Within PBEsol, HgCdSSe (P6₃mc) is found to have a shear modulus (VRH average) of 15.27 GPa, an E_Hill of 41.96 GPa, an elastic stiffness constant C11 of 77.61 GPa, an elastic stiffness constant C12 of 48.91 GPa, an elastic stiffness constant C13 of 39.65 GPa and an elastic stiffness constant C33 of 86.77 GPa.

Co5Al3 (Im-3m) was studied in MACE-MPA-0 (machine-learned potential), where its shear modulus (VRH average) equals 97.66 GPa, its E_Hill equals 248.3 GPa, its elastic stiffness constant C11 equals 265.9 GPa, its elastic stiffness constant C12 equals 138.1 GPa, its elastic stiffness constant C44 equals 129.8 GPa and its Poisson's ratio (Voigt–Reuss–Hill average) equals 0.271.

BeCdSi₂As₄ (I-4) was studied in PET-OMAD-S (machine-learned potential), where its shear modulus (VRH average) equals 39.62 GPa, its E_Hill equals 100.2 GPa, its elastic stiffness constant C11 equals 108.0 GPa, its elastic stiffness constant C12 equals 52.63 GPa, its elastic stiffness constant C13 equals 53.07 GPa and its elastic stiffness constant C33 equals 105.6 GPa.

BiSb3SeTe5 (Pm) was studied in PET-OMat-S+D3(BJ) (machine-learned potential), where its shear modulus (VRH average) equals 16.21 GPa, its E_Hill equals 42.04 GPa and its Poisson's ratio (Voigt–Reuss–Hill average) equals 0.297.

Within PET-OMat-S (machine-learned potential), CaNiMnGe₂ (I-4m2) is found to have a shear modulus (VRH average) of 40.97 GPa, an E_Hill of 102.2 GPa, an elastic stiffness constant C11 of 119.0 GPa, an elastic stiffness constant C12 of 28.96 GPa, an elastic stiffness constant C13 of 49.53 GPa and an elastic stiffness constant C33 of 114.7 GPa.

Within PBEsol, LiHg₂BSe₄ (I-4) is found to have a shear modulus (VRH average) of 19.53 GPa, an E_Hill of 51.88 GPa, an elastic stiffness constant C11 of 70.36 GPa, an elastic stiffness constant C12 of 44.30 GPa and an elastic stiffness constant C13 of 40.00 GPa.

Sc4S3O5 (Cm) was studied in PBEsol, where its shear modulus (VRH average) equals 23.93 GPa, its E_Hill equals 60.22 GPa, its highest Γ-point phonon frequency of the simulation cell equals 714.6 cm⁻¹, its Poisson's ratio (Voigt–Reuss–Hill average) equals 0.258, its isotropic aggregate VP equals 4.865 km s⁻¹ and its shear sound speed (polycrystalline) equals 2.777 km s⁻¹.

SrTlClBr₂ (P2₁/m) was studied in PET-OMAD-S (machine-learned potential), where its shear modulus (VRH average) equals 6.38 GPa, its E_Hill equals 17.10 GPa, its highest Γ-point phonon frequency of the simulation cell equals 184.1 cm⁻¹, its Poisson's ratio (Voigt–Reuss–Hill average) equals 0.340, its isotropic aggregate VP equals 2.331 km s⁻¹ and its shear sound speed (polycrystalline) equals 1.149 km s⁻¹.

ordered Hf₂.₅Zr₀.₅C (C2/m) was studied in MACE-MPA-0 (machine-learned potential), where its shear modulus (VRH average) equals 34.31 GPa, its E_Hill equals 93.85 GPa, its highest Γ-point phonon frequency of the simulation cell equals 543.3 cm⁻¹, its mixing energy relative to Zr₃C and Hf₃C in the Immm structure equals 1.152 meV atom⁻¹, its Poisson's ratio (Voigt–Reuss–Hill average) equals 0.367 and its isotropic aggregate VP equals 3.769 km s⁻¹.

Ba₃CuAg₂O₆ (C2/m) was studied in MACE-MPA-0 (machine-learned potential), where its shear modulus (VRH average) equals 43.36 GPa, its E_Hill equals 110.3 GPa, its highest Γ-point phonon frequency of the simulation cell equals 414.1 cm⁻¹, its mixing energy relative to BaCuO₂ and BaAgO₂ in the P4/mmm structure equals -11.53 meV atom⁻¹, its Poisson's ratio (Voigt–Reuss–Hill average) equals 0.272 and its isotropic aggregate VP equals 4.643 km s⁻¹.

Within SOGGA, AuGaTe₂ (I-42d) is found to have a shear modulus (VRH average) of 20.52 GPa, an E_Hill of 55.00 GPa, an elastic stiffness constant C11 of 75.35 GPa, an elastic stiffness constant C12 of 49.51 GPa, an elastic stiffness constant C13 of 48.72 GPa and an elastic stiffness constant C33 of 72.17 GPa.

Mg₂ZrAu₄Ge (P4/mmm) was studied in SevenNet-0 (machine-learned potential), where its shear modulus (VRH average) equals 17.24 GPa, its E_Hill equals 49.13 GPa, its elastic stiffness constant C11 equals 138.4 GPa, its elastic stiffness constant C12 equals 84.52 GPa, its elastic stiffness constant C13 equals 102.9 GPa and its elastic stiffness constant C33 equals 127.5 GPa.

Within PBEsol, Ag2Te (Cmcm) is found to have a shear modulus (VRH average) of 11.15 GPa, an E_Hill of 29.88 GPa, a Poisson's ratio (Voigt–Reuss–Hill average) of 0.340, an isotropic aggregate VP of 2.460 km s⁻¹, a shear sound speed (polycrystalline) of 1.210 km s⁻¹ and a θD from elastic constants of 138.4 K. Experimentally, Ag2Te (α, monoclinic, P21/c) has a Debye temperature of 150 K (80 K).

AsInO₃ (Pna2₁) was studied in MACE-MPA-0 (machine-learned potential), where its shear modulus (VRH average) equals 42.85 GPa, its E_Hill equals 109.4 GPa, its Poisson's ratio (Voigt–Reuss–Hill average) equals 0.277, its isotropic aggregate VP equals 4.883 km s⁻¹, its shear sound speed (polycrystalline) equals 2.712 km s⁻¹ and its θD from elastic constants equals 377.2 K.

Ba4SeSH4 (Cmmm) was studied in PET-OMat-S+D3(BJ) (machine-learned potential), where its shear modulus (VRH average) equals 15.52 GPa, its E_Hill equals 40.66 GPa, its highest Γ-point phonon frequency of the simulation cell equals 904.1 cm⁻¹, its mixing energy relative to Ba₂SeH₂ and Ba₂SH₂ in the I4/mmm structure equals 3.622 meV atom⁻¹, its Poisson's ratio (Voigt–Reuss–Hill average) equals 0.310 and its isotropic aggregate VP equals 3.442 km s⁻¹.

Within PBEsol, Na₂TlInCl₄ (P2/m) is found to have a shear modulus (VRH average) of 9.83 GPa, an E_Hill of 25.86 GPa, a Poisson's ratio (Voigt–Reuss–Hill average) of 0.316, an isotropic aggregate VP of 3.024 km s⁻¹ and a shear sound speed (polycrystalline) of 1.570 km s⁻¹.

ZrPt₅Sb (P4/mmm) was studied in PET-MAD-S 1.6 (machine-learned potential), where its shear modulus (VRH average) equals 57.93 GPa, its E_Hill equals 153.3 GPa, its elastic stiffness constant C11 equals 229.0 GPa, its elastic stiffness constant C12 equals 114.4 GPa, its elastic stiffness constant C13 equals 105.1 GPa and its elastic stiffness constant C33 equals 201.1 GPa.

Within MACE-MPA-0 (machine-learned potential), Lu₂ScCo₃C₆ (C2) is found to have a shear modulus (VRH average) of 104.2 GPa, an E_Hill of 264.3 GPa, a highest Γ-point phonon frequency of the simulation cell of 1270 cm⁻¹, a mixing energy relative to ScCoC₂ and LuCoC₂ in the Amm2 structure of 9.578 meV atom⁻¹, a Poisson's ratio (Voigt–Reuss–Hill average) of 0.269 and an isotropic aggregate VP of 6.438 km s⁻¹.

Within PET-OMAD-S (machine-learned potential), IrCu₂Al₄ (Cmmm) is found to have a shear modulus (VRH average) of 78.63 GPa, an E_Hill of 197.4 GPa, a Poisson's ratio (Voigt–Reuss–Hill average) of 0.255, an isotropic aggregate VP of 5.802 km s⁻¹, a shear sound speed (polycrystalline) of 3.327 km s⁻¹ and a θD from elastic constants of 453.7 K.

K₄H₂O₂BrCl (Pm) was studied in PBEsol, where its shear modulus (VRH average) equals 6.78 GPa, its E_Hill equals 18.16 GPa, its Poisson's ratio (Voigt–Reuss–Hill average) equals 0.340, its isotropic aggregate VP equals 3.438 km s⁻¹ and its shear sound speed (polycrystalline) equals 1.694 km s⁻¹.

TiNiIn₅ (P4/mmm) was studied in PET-OMat-S (machine-learned potential), where its shear modulus (VRH average) equals 21.72 GPa, its E_Hill equals 59.01 GPa, its elastic stiffness constant C11 equals 99.01 GPa, its elastic stiffness constant C12 equals 47.40 GPa, its elastic stiffness constant C13 equals 56.03 GPa and its elastic stiffness constant C33 equals 112.3 GPa.

MgHgSeTe (R3m) was studied in PET-OMAD-S (machine-learned potential), where its shear modulus (VRH average) equals 10.52 GPa, its E_Hill equals 29.06 GPa, its elastic stiffness constant C11 equals 62.08 GPa, its elastic stiffness constant C12 equals 36.72 GPa, its elastic stiffness constant C13 equals 28.05 GPa and its elastic stiffness constant C33 equals 57.23 GPa.

Within PET-MAD-S 1.6 (machine-learned potential), Ca3HfZr2Sb6 (Cm) is found to have a shear modulus (VRH average) of 31.22 GPa, an E_Hill of 79.09 GPa, a highest Γ-point phonon frequency of the simulation cell of 194.7 cm⁻¹, a mixing energy relative to CaZrSb₂ and CaHfSb₂ in the R3m structure of 0.145 meV atom⁻¹, a Poisson's ratio (Voigt–Reuss–Hill average) of 0.267 and an isotropic aggregate VP of 4.086 km s⁻¹.

Within PBEsol, Ag₂InGaTeSe₃ (P1) is found to have a shear modulus (VRH average) of 16.10 GPa, an E_Hill of 43.90 GPa, a highest Γ-point phonon frequency of the simulation cell of 229.3 cm⁻¹, a mixing energy relative to Ag₂In₂TeSe₃ and Ag₂Ga₂TeSe₃ in the C2 structure of 0.996 meV atom⁻¹, a Poisson's ratio (Voigt–Reuss–Hill average) of 0.363 and an isotropic aggregate VP of 3.577 km s⁻¹.